DFT results

PET-OMAD-S+D3(BJ) (machine-learned potential) gives MgBaGeSe4 (P4/nbm) a Voigt–Reuss–Hill shear modulus of 9.29 GPa, a Young's modulus (Voigt–Reuss–Hill average) of 25.05 GPa, an elastic stiffness constant C11 of 48.63 GPa, an elastic stiffness constant C12 of 15.48 GPa, an elastic stiffness constant C13 of 15.40 GPa and an elastic stiffness constant C33 of 59.33 GPa. PET-OMat-S (machine-learned potential) gives AgNi2V (P4/mmm) a Voigt–Reuss–Hill shear modulus of 47.05 GPa, a Young's modulus (Voigt–Reuss–Hill average) of 127.6 GPa, an elastic stiffness constant C11 of 228.3 GPa, an elastic stiffness constant C12 of 90.59 GPa, an elastic stiffness constant C13 of 125.8 GPa and an elastic stiffness constant C33 of 188.9 GPa. PET-OMat-S (machine-learned potential) predicts that Zn2CaBaGe2 (Imm2) has a Voigt–Reuss–Hill shear modulus of 26.62 GPa, a Young's modulus (Voigt–Reuss–Hill average) of 66.00 GPa, a highest Γ-point phonon frequency of the simulation cell of 223.5 cm^-1, a formation energy referenced to the P63/mmc phases of BaZnGe and CaZnGe of 31.43 meV per atom, a ν (Hill average) of 0.240 and an aggregate compressional wave velocity VP of 3.986 km s⁻¹. HSE06 predicts that AlCoMn (P4/nmm) (remark: doubtful) has a Voigt–Reuss–Hill shear modulus of 48.44 GPa, a Young's modulus (Voigt–Reuss–Hill average) of 119.7 GPa, an elastic stiffness constant C11 of 166.3 GPa, an elastic stiffness constant C12 of 44.37 GPa, an elastic stiffness constant C13 of 64.56 GPa and an elastic stiffness constant C33 of 68.35 GPa. PET-OMat-S (machine-learned potential) gives AlPtTa (Imma) a Voigt–Reuss–Hill shear modulus of 100.7 GPa, a Young's modulus (Voigt–Reuss–Hill average) of 258.6 GPa, a ν (Hill average) of 0.284, an aggregate compressional wave velocity VP of 4.862 km s⁻¹, a shear sound speed (polycrystalline) of 2.670 km s⁻¹ and a Debye temperature from elastic constants of 353.2 K. LDA predicts that TlKRb2Cl4 (P2/m) has a Voigt–Reuss–Hill shear modulus of 9.92 GPa, a Young's modulus (Voigt–Reuss–Hill average) of 26.20 GPa, a ν (Hill average) of 0.320, an aggregate compressional wave velocity VP of 3.154 km s⁻¹ and a shear sound speed (polycrystalline) of 1.623 km s⁻¹. PBEsol gives Mg2SeTe (I-42d) a Voigt–Reuss–Hill shear modulus of 13.21 GPa, a Young's modulus (Voigt–Reuss–Hill average) of 35.86 GPa, an elastic stiffness constant C11 of 52.05 GPa, an elastic stiffness constant C12 of 36.83 GPa and an elastic stiffness constant C13 of 36.87 GPa. PBEsol0 gives CrSbF6 (R-3) a Voigt–Reuss–Hill shear modulus of 19.07 GPa, a Young's modulus (Voigt–Reuss–Hill average) of 36.09 GPa, an elastic stiffness constant C11 of 33.68 GPa, an elastic stiffness constant C12 of -16.97 GPa, an elastic stiffness constant C13 of 10.26 GPa and an elastic stiffness constant C33 of 46.82 GPa. r2SCAN predicts that Al2In2PAs3 (P-4m2) has a Voigt–Reuss–Hill shear modulus of 37.82 GPa, a Young's modulus (Voigt–Reuss–Hill average) of 96.05 GPa, an elastic stiffness constant C11 of 128.2 GPa, an elastic stiffness constant C12 of 28.14 GPa and an elastic stiffness constant C13 of 52.64 GPa. PET-MAD-S 1.6 (machine-learned potential) predicts that Al2CuLiS4 (I-4) has a Voigt–Reuss–Hill shear modulus of 29.99 GPa, a Young's modulus (Voigt–Reuss–Hill average) of 77.79 GPa, an elastic stiffness constant C11 of 87.68 GPa, an elastic stiffness constant C12 of 48.52 GPa, an elastic stiffness constant C13 of 53.08 GPa and an elastic stiffness constant C33 of 90.26 GPa. PET-OMAD-S (machine-learned potential) predicts that Y2AsSe (Pmmn) has a Voigt–Reuss–Hill shear modulus of 42.49 GPa, a Young's modulus (Voigt–Reuss–Hill average) of 108.4 GPa, a ν (Hill average) of 0.276, an aggregate compressional wave velocity VP of 4.822 km s⁻¹, a shear sound speed (polycrystalline) of 2.682 km s⁻¹ and a Debye temperature from elastic constants of 311.3 K. PET-MAD-S 1.6 (machine-learned potential) predicts that NaLiLaYTe4 (P2/m) has a Voigt–Reuss–Hill shear modulus of 17.11 GPa, a Young's modulus (Voigt–Reuss–Hill average) of 43.20 GPa, a highest Γ-point phonon frequency of the simulation cell of 189.8 cm^-1, a ν (Hill average) of 0.263, an aggregate compressional wave velocity VP of 3.239 km s⁻¹ and a shear sound speed (polycrystalline) of 1.838 km s⁻¹. MACE-MPA-0 (machine-learned potential) gives Cd3MgSeTe3 (Pm) a Voigt–Reuss–Hill shear modulus of 12.24 GPa, a Young's modulus (Voigt–Reuss–Hill average) of 32.86 GPa, a ν (Hill average) of 0.342, an aggregate compressional wave velocity VP of 3.206 km s⁻¹, a shear sound speed (polycrystalline) of 1.571 km s⁻¹ and a Debye temperature from elastic constants of 161.4 K. PET-OMat-S (machine-learned potential) gives Ba2TiS2Te2 (I4/mmm) a Voigt–Reuss–Hill shear modulus of 18.44 GPa, a Young's modulus (Voigt–Reuss–Hill average) of 48.14 GPa, an elastic stiffness constant C11 of 82.38 GPa, an elastic stiffness constant C12 of 43.06 GPa, an elastic stiffness constant C13 of 17.11 GPa and an elastic stiffness constant C33 of 62.55 GPa. PET-OMAD-S (machine-learned potential) predicts that GaIn2Ag (Cm) has a Voigt–Reuss–Hill shear modulus of 10.68 GPa, a Young's modulus (Voigt–Reuss–Hill average) of 30.10 GPa, a ν (Hill average) of 0.409, an aggregate compressional wave velocity VP of 2.948 km s⁻¹, a shear sound speed (polycrystalline) of 1.155 km s⁻¹ and a Debye temperature from elastic constants of 141.0 K. MACE-MPA-0 (machine-learned potential) predicts that Al2Ti6N (Fm-3m) has a Voigt–Reuss–Hill shear modulus of 49.11 GPa, a Young's modulus (Voigt–Reuss–Hill average) of 132.2 GPa, an elastic stiffness constant C11 of 164.9 GPa, an elastic stiffness constant C12 of 131.9 GPa, an elastic stiffness constant C44 of 97.81 GPa and a ν (Hill average) of 0.346. PET-MAD-S 1.6+D3(BJ) (machine-learned potential) gives Au2Sr4AsP (P2/m) a Voigt–Reuss–Hill shear modulus of 19.95 GPa, a Young's modulus (Voigt–Reuss–Hill average) of 49.60 GPa, a ν (Hill average) of 0.243, an aggregate compressional wave velocity VP of 3.232 km s⁻¹, a shear sound speed (polycrystalline) of 1.883 km s⁻¹ and a Debye temperature from elastic constants of 197.2 K. MACE-MPA-0 (machine-learned potential) predicts that CoRhLaCa (Amm2) (remark: doubtful: it relaxed to a cell whose proportions differ from the given one's by over 8%) has a Voigt–Reuss–Hill shear modulus of 21.61 GPa, a Young's modulus (Voigt–Reuss–Hill average) of 56.86 GPa, a ν (Hill average) of 0.316, an aggregate compressional wave velocity VP of 3.663 km s⁻¹, a shear sound speed (polycrystalline) of 1.901 km s⁻¹ and a Debye temperature from elastic constants of 220.7 K. PET-OMat-S (machine-learned potential) gives AlInPSb (P2_1/m) a Voigt–Reuss–Hill shear modulus of 20.43 GPa, a Young's modulus (Voigt–Reuss–Hill average) of 53.80 GPa, a ν (Hill average) of 0.317, an aggregate compressional wave velocity VP of 3.829 km s⁻¹, a shear sound speed (polycrystalline) of 1.983 km s⁻¹ and a Debye temperature from elastic constants of 230.6 K. PET-OMAD-S (machine-learned potential) gives Nb4Zr2C3 (P-3m1) a Voigt–Reuss–Hill shear modulus of 56.55 GPa, a Young's modulus (Voigt–Reuss–Hill average) of 152.0 GPa, an elastic stiffness constant C11 of 312.5 GPa, an elastic stiffness constant C12 of 91.82 GPa, an elastic stiffness constant C13 of 91.84 GPa and an elastic stiffness constant C33 of 286.2 GPa. MACE-MPA-0 (machine-learned potential) predicts that AlV3O6 (R3) (remark: not the ground state) has a Voigt–Reuss–Hill shear modulus of 66.33 GPa, a Young's modulus (Voigt–Reuss–Hill average) of 178.6 GPa, an elastic stiffness constant C11 of 312.4 GPa, an elastic stiffness constant C12 of 176.2 GPa, an elastic stiffness constant C13 of 136.2 GPa and an elastic stiffness constant C33 of 242.9 GPa. PET-OMat-S (machine-learned potential) predicts that PbSc3 (Pm-3m) has a Voigt–Reuss–Hill shear modulus of 28.97 GPa, a Young's modulus (Voigt–Reuss–Hill average) of 73.63 GPa, an elastic stiffness constant C11 of 78.90 GPa, an elastic stiffness constant C12 of 40.81 GPa, an elastic stiffness constant C44 of 38.39 GPa and a ν (Hill average) of 0.271. MACE-MPA-0 (machine-learned potential) predicts that AgMg3Zn2 (Amm2) has a Voigt–Reuss–Hill shear modulus of 18.87 GPa, a Young's modulus (Voigt–Reuss–Hill average) of 50.10 GPa, a highest Γ-point phonon frequency of the simulation cell of 256.4 cm^-1, a formation energy referenced to the P-62m phases of AgZn5 and AgMg5 of -50.12 meV per atom, a ν (Hill average) of 0.328 and an aggregate compressional wave velocity VP of 3.952 km s⁻¹. SevenNet-l3i5 (machine-learned potential) predicts that RhCoNb10 (C2/m) has a Voigt–Reuss–Hill shear modulus of 23.70 GPa, a Young's modulus (Voigt–Reuss–Hill average) of 68.18 GPa, a highest Γ-point phonon frequency of the simulation cell of 208.4 cm^-1, a ν (Hill average) of 0.438, an aggregate compressional wave velocity VP of 5.005 km s⁻¹ and a shear sound speed (polycrystalline) of 1.658 km s⁻¹. PBEsol gives stannite ZnCu2GeSe4 a Voigt–Reuss–Hill shear modulus of 28.46 GPa, a Young's modulus (Voigt–Reuss–Hill average) of 75.14 GPa, an elastic stiffness constant C11 of 93.14 GPa, an elastic stiffness constant C12 of 57.14 GPa, an elastic stiffness constant C13 of 58.27 GPa and an elastic stiffness constant C33 of 92.54 GPa. PBEsol gives SnCdAsSb (I2_12_12_1) a Voigt–Reuss–Hill shear modulus of 20.08 GPa, a Young's modulus (Voigt–Reuss–Hill average) of 52.86 GPa, a ν (Hill average) of 0.316, an aggregate compressional wave velocity VP of 3.613 km s⁻¹, a shear sound speed (polycrystalline) of 1.874 km s⁻¹ and a Debye temperature from elastic constants of 198.7 K. PET-OMAD-S (machine-learned potential) predicts that Al2BaC2 (P-3m1) has a Voigt–Reuss–Hill shear modulus of 76.47 GPa, a Young's modulus (Voigt–Reuss–Hill average) of 184.2 GPa, an elastic stiffness constant C11 of 200.7 GPa, an elastic stiffness constant C12 of 46.79 GPa, an elastic stiffness constant C13 of 51.69 GPa and an elastic stiffness constant C33 of 235.3 GPa. SevenNet-0 (machine-learned potential) predicts that LuTaP2 (P63/mmc) has a Voigt–Reuss–Hill shear modulus of 21.62 GPa, a Young's modulus (Voigt–Reuss–Hill average) of 61.20 GPa, an elastic stiffness constant C11 of 142.4 GPa, an elastic stiffness constant C12 of 122.5 GPa, an elastic stiffness constant C13 of 112.9 GPa and an elastic stiffness constant C33 of 122.8 GPa. PET-MAD-S 1.6 (machine-learned potential) predicts that MoHfGe2 (R-3m) has a Voigt–Reuss–Hill shear modulus of 46.25 GPa, a Young's modulus (Voigt–Reuss–Hill average) of 125.1 GPa, an elastic stiffness constant C11 of 193.9 GPa, an elastic stiffness constant C12 of 91.17 GPa, an elastic stiffness constant C13 of 132.9 GPa and an elastic stiffness constant C33 of 171.7 GPa. PBEsol predicts that In3Sc5N8 (Pmmm) has a Voigt–Reuss–Hill shear modulus of 127.7 GPa, a Young's modulus (Voigt–Reuss–Hill average) of 315.5 GPa, a ν (Hill average) of 0.236, an aggregate compressional wave velocity VP of 7.818 km s⁻¹ and a shear sound speed (polycrystalline) of 4.598 km s⁻¹. rigid-ion Morse (force field) gives ZrGe2O6 (Cm) (remark: doubtful) a Voigt–Reuss–Hill shear modulus of 118.1 GPa, a Young's modulus (Voigt–Reuss–Hill average) of 301.0 GPa, a ν (Hill average) of 0.274, an aggregate compressional wave velocity VP of 8.229 km s⁻¹, a shear sound speed (polycrystalline) of 4.592 km s⁻¹ and a Debye temperature from elastic constants of 685.5 K. PBEsol predicts that BaCsCO3F (P-6m2) has a Voigt–Reuss–Hill shear modulus of 17.09 GPa, a Young's modulus (Voigt–Reuss–Hill average) of 45.02 GPa, an elastic stiffness constant C11 of 70.85 GPa, an elastic stiffness constant C12 of 34.02 GPa and an elastic stiffness constant C13 of 20.65 GPa.